Calculated properties

According to HSE06@PBE, a 2D form of antimony tritelluride has a theoretical E_g (direct) of 1.237 eV.
According to RPBE, Co₂PtSi₆ (Immm, orthorhombic) has a density of states within about 0.2 eV of the Fermi energy of 0.278 states/eV per atom.